compound; space group; system; functional; remark; ΘD (elastic) [K]; expt.
orthorhombic Sc2 Te4 Zr1; Cmmm; -; PBEsol; -; 260.6; -
Ba3CaSbTe2Cl; Immm; -; PET-MAD-S 1.6 (machine-learned potential); -; 194.2; -
tetragonal Cl4 Cu2 Zn1; P-42m; -; LDA; -; 203.6; -
orthorhombic Al1 B1 Ga3 Sb5; Imm2; -; PBEsol; -; 274.5; -
Y2InSe; R-3m; -; PBEsol; -; 261.6; -
tetragonal ordered Ca0.25Sr0.75S; P4/mmm; -; LDA; -; 368.6; -
Nb2Tl; I4/mmm; -; HSE06; -; 332.2; -
Zr2VRe; R-3m; -; SevenNet-l3i5 (machine-learned potential); -; 129.2; -
rhombohedral O4 Sc2 Zn1; R3m; -; PBEsol; -; 532.8; -
monoclinic ordered Sn0.625Si0.375; Pm; -; MACE-MPA-0 (machine-learned potential); -; 233.8; -
orthorhombic Cs1 Rh1 S2; Immm; -; PET-OMat-S (machine-learned potential); -; 144.3; -
monoclinic In1 Na2 O4 Y1; P2/m; -; vdW-DF2; -; 449.3; -
alpha-Ti; P63/mmc; -; r2SCAN; -; 435.3; Debye temperature 430 K (approximate value)
hexagonal Ge1 Ir1 Nb1; P-6m2; -; PBEsol; -; 383.8; -
rhombohedral ordered GeTe0.25Se0.75; R3m; -; LDA; -; 273.8; -
cubic Cu1 Mo1 Ti2; Fm-3m; -; PBEsol; -; 414.3; -
monoclinic Mg1 O2 S4 V2; Cm; -; PBEsol; -; 278.7; -
Ta4C3Si; Pmm2; -; PBEsol; -; 373.1; -
orthorhombic Al1 Au1 Ga2 Ge2 Sc3; Amm2; -; PBEsol; -; 300.7; -
BaCa2S3; P-3m1; -; PBEsol; -; 354.6; -
CuPt-ordered Ga0.5Al0.5As; -; -; PBEsol; -; 341.0; -
tetragonal Ca1 Cu2 S4 Si1; I-42m; -; PBEsol+U+D4; -; 260.7; -
TiPtAu2; Cmcm; -; PBEsol; -; 262.1; -
monoclinic Al1 Ga1 In1 P3; Cc; -; MACE-MPA-0 (machine-learned potential); -; 383.8; -
cotunnite (PbCl2); -; at 4 GPa; r2SCAN; -; 187.8; PbCl2 (orthorhombic, Pnma) at ambient pressure: Debye temperature 148.7 K (298 K, from elastic constants, from Hill average velocities, Brillouin scattering elastic constants)
monoclinic Ag1 Au1 La2 O6; Pm; -; MACE-MPA-0 (machine-learned potential); -; 319.8; -
orthorhombic As2 Ga2 In1 Sb1; Imm2; -; PET-OMAD-S (machine-learned potential); -; 242.7; -
tetragonal As2 Be2 Sr1; I4/mmm; -; BEEF-vdW; -; 314.8; -
rhombohedral ordered Ge1.5Sn0.5O3; R-3; -; r2SCAN; doubtful; 544.2; -
SnPb5Te6; P-31m; -; LDA; -; 171.9; -
Na2SrPbI6; R3; -; PBEsol; -; 102.9; -
orthorhombic As1 In5 N4; Imm2; -; PET-OMat-S (machine-learned potential); -; 320.1; -